compound; symmetry; system; method; result; expt.
TiOs₂Si; Fm3̄m, #225; -; r2SCAN; "crystallographic density D_x 14.02 g/cm^3; average distance from each atom to its closest neighbor 2.599 angstrom; unit-cell edge length a 6.003 angstrom; ⟨d_NN⟩ (Si site, 8-fold coordination) 2.599 angstrom"; -
Na₂WOCl₅; I4mm, #107; -; r2SCAN; "crystallographic density D_x 3.076 g/cm^3; average distance from each atom to its closest neighbor 2.361 angstrom; unit-cell edge length a 6.819 angstrom; unit-cell parameter c 9.823 angstrom; ⟨d_NN⟩ (Na site, 12-fold coordination) 3.484 angstrom"; -
ordered Zn₀.₂₅Hg₀.₇₅Se₀.₅S₀.₂₅Te₀.₂₅; Pm, #6; -; r2SCAN; "crystallographic density D_x 7.248 g/cm^3; average distance from each atom to its closest neighbor 2.545 angstrom; unit-cell edge length a 7.014 angstrom; unit-cell parameter b 4.271 angstrom; unit-cell parameter c 7.532 angstrom; cell angle beta (conventional cell) 90.63 deg"; -
ZnTi2Mo; P4/mmm; -; PBEsol; "crystallographic density D_x 6.994 g/cm^3; average distance from each atom to its closest neighbor 2.691 angstrom; unit-cell edge length a 3.203 angstrom; unit-cell parameter c 5.949 angstrom; ⟨d_NN⟩ (Zn site, 14-fold coordination) 2.911 angstrom"; -
ordered Ge₀.₅Sn₀.₅O₂; P2/c, #13; -; r2SCAN; "crystallographic density D_x 6.738 g/cm^3; average distance from each atom to its closest neighbor 1.908 angstrom; unit-cell edge length a 4.560 angstrom; unit-cell parameter b 5.524 angstrom; unit-cell parameter c 5.001 angstrom; cell angle beta (conventional cell) 92.49 deg"; -
VGaRu2; P4/mmm; -; r2SCAN; "crystallographic density D_x 10.04 g/cm^3; average distance from each atom to its closest neighbor 2.589 angstrom; unit-cell edge length a 4.195 angstrom; unit-cell parameter c 3.034 angstrom; ⟨d_NN⟩ (Ga site, 8-fold coordination) 2.589 angstrom"; -
antiperovskite Sr₃SnO; Pm3̄m, #221; ε_[001] = -0.8%, uniaxial; r2SCAN; "crystallographic density D_x 4.865 g/cm^3; average distance from each atom to its closest neighbor 2.778 angstrom; shortest O–neighbor distance in the first coordination shell 2.553 angstrom; longest O–neighbour distance in the first coordination sphere 2.578 angstrom; average transverse strain 0.173 %"; unstrained Sr3SnO (perovskite type, Pm-3m): density 4.78 g/cm³
NaMgAs; F4̄3m, #216; -; r2SCAN; "crystallographic density D_x 2.975 g/cm^3; average distance from each atom to its closest neighbor 2.808 angstrom; unit-cell edge length a 6.486 angstrom; ⟨d_NN⟩ (As site, 8-fold coordination) 2.808 angstrom"; -
TaZn; P4/mmm, #123; -; r2SCAN; "crystallographic density D_x 12.98 g/cm^3; average distance from each atom to its closest neighbor 2.810 angstrom; unit-cell edge length a 2.821 angstrom; unit-cell parameter c 3.960 angstrom; ⟨d_NN⟩ (Ta site, 12-fold coordination) 2.814 angstrom"; -
CaGaH₅; P2₁, #4; -; PBEsol; "crystallographic density D_x 2.703 g/cm^3; average distance from each atom to its closest neighbor 1.793 angstrom; unit-cell edge length a 4.546 angstrom; unit-cell parameter b 3.956 angstrom; unit-cell parameter c 7.846 angstrom; cell angle beta (conventional cell) 90.05 deg"; -
La2HfZrN2O4; C2; -; r2SCAN; "crystallographic density D_x 7.562 g/cm^3; average distance from each atom to its closest neighbor 2.176 angstrom; unit-cell edge length a 10.03 angstrom; unit-cell parameter b 5.878 angstrom; unit-cell parameter c 5.870 angstrom; cell angle beta (conventional cell) 125.7 deg"; -
Sb₂SSe₂; C2/m, #12; -; rVV10; "crystallographic density D_x 5.123 g/cm^3; average distance from each atom to its closest neighbor 2.688 angstrom; unit-cell edge length a 14.02 angstrom; unit-cell parameter b 4.051 angstrom; unit-cell parameter c 10.04 angstrom; cell angle beta (conventional cell) 99.47 deg"; -
Sr₂PbSiCl₂; C2/c, #15; -; r2SCAN; "crystallographic density D_x 4.213 g/cm^3; average distance from each atom to its closest neighbor 2.879 angstrom; unit-cell edge length a 8.076 angstrom; unit-cell parameter b 13.17 angstrom; unit-cell parameter c 7.756 angstrom; cell angle beta (conventional cell) 113.0 deg"; -
LiZrIrNi; F-43m; -; r2SCAN; "crystallographic density D_x 9.845 g/cm^3; average distance from each atom to its closest neighbor 2.674 angstrom; unit-cell edge length a 6.175 angstrom; ⟨d_NN⟩ (Li site, 8-fold coordination) 2.674 angstrom"; -
cobalt carbodiimide (CoCN₂); P6₃/mmc, #194; -; PBEsol; "crystallographic density D_x 4.803 g/cm^3; average distance from each atom to its closest neighbor 1.429 angstrom; unit-cell edge length a 2.937 angstrom; unit-cell parameter c 9.158 angstrom; ⟨d_NN⟩ (Co site, 6-fold coordination) 1.994 angstrom"; -
LaAuS₂O; P2₁, #4; -; r2SCAN; "crystallographic density D_x 5.992 g/cm^3; average distance from each atom to its closest neighbor 2.220 angstrom; unit-cell edge length a 5.168 angstrom; unit-cell parameter b 7.476 angstrom; unit-cell parameter c 6.286 angstrom; cell angle beta (conventional cell) 108.3 deg"; -
W₂SeSO₈; Cm, #8; -; r2SCAN; "crystallographic density D_x 6.317 g/cm^3; average distance from each atom to its closest neighbor 1.745 angstrom; unit-cell edge length a 12.34 angstrom; unit-cell parameter b 6.353 angstrom; unit-cell parameter c 4.080 angstrom; cell angle beta (conventional cell) 94.17 deg"; -
VNi2; Cmcm; -; r2SCAN; "crystallographic density D_x 8.312 g/cm^3; average distance from each atom to its closest neighbor 2.424 angstrom; unit-cell edge length a 7.520 angstrom; unit-cell parameter b 4.346 angstrom; unit-cell parameter c 4.116 angstrom; ⟨d_NN⟩ (V site, 12-fold coordination) 2.531 angstrom"; -
La4Se3SF4; Fmm2; -; r2SCAN; "crystallographic density D_x 5.921 g/cm^3; average distance from each atom to its closest neighbor 2.662 angstrom; unit-cell edge length a 8.329 angstrom; unit-cell parameter b 8.372 angstrom; unit-cell parameter c 14.49 angstrom; mean separation ⟨d⟩ between sulfur and its 12 closest neighbors 3.180 angstrom"; -
SrCd2N2; P-3m1; -; r2SCAN; "crystallographic density D_x 6.845 g/cm^3; average distance from each atom to its closest neighbor 2.397 angstrom; unit-cell edge length a 3.793 angstrom; unit-cell parameter c 6.627 angstrom; ⟨d_NN⟩ (Cd site, 4-fold coordination) 2.394 angstrom"; -
CaMgPt₂Al; I4̄m2, #119; -; r2SCAN; "crystallographic density D_x 8.226 g/cm^3; average distance from each atom to its closest neighbor 2.700 angstrom; unit-cell edge length a 4.103 angstrom; unit-cell parameter c 11.55 angstrom; ⟨d_NN⟩ (Mg site, 8-fold coordination) 2.739 angstrom"; -
NiIn₂; Fm3̄m, #225; (001) biaxial strain, ε = -1%; r2SCAN; "crystallographic density D_x 8.271 g/cm^3; average distance from each atom to its closest neighbor 2.659 angstrom; shortest Ni–neighbor distance in the first coordination shell 2.659 angstrom; longest Ni–neighbour distance in the first coordination sphere 2.659 angstrom; ε_zz (z normal to the (001) plane) 0.828 %"; -
ordered AlAs₀.₄Sb₀.₆; I4̄m2, #119; -; r2SCAN; "crystallographic density D_x 4.043 g/cm^3; average distance from each atom to its closest neighbor 2.576 angstrom; unit-cell edge length a 4.233 angstrom; unit-cell parameter c 29.80 angstrom; ⟨d_NN⟩ (Al site, 4-fold coordination) 2.590 angstrom"; -
FeSi-type RuGe; -; ε_[110] = -0.5%, uniaxial; r2SCAN; "crystallographic density D_x 10.11 g/cm^3; average distance from each atom to its closest neighbor 2.447 angstrom; shortest Ru–neighbor distance in the first coordination shell 2.445 angstrom; longest Ru–neighbour distance in the first coordination sphere 2.975 angstrom; average transverse strain 0.144 %"; -